Computed values

Cl substituting for Cu at the coincidence interface of Al-terminated θ-CuAl2(001) with O-terminated α-quartz SiO2(0001), one solute atom per 1.08 nm², matched at 3:5 surface cells, rotated by 15°, SiO2 strained by 3.5% and -0.4% / DFT-PBEsol (remark: not checked against measurements; an idealized interface, with no sites tried inside the SiO2; the partner has distorted; a lower structure may exist; the solute relaxes over 1 Å off that site) / segregation energy from its most stable form, off the lattice sites beside an empty Cu site, in bulk CuAl2 (negative if bound) (most stable site) -3.08 eV
S_Cu at the (211) twin boundary in θ-CuAl2, areal solute density 1/0.74 nm⁻² / DFT-PBEsol (remark: not checked against measurements; the solute relaxes over 1 Å off that site) / segregation energy from its most stable form, off the lattice sites beside an empty Cu site, in bulk CuAl2 (negative if bound) (most stable site) -0.59 eV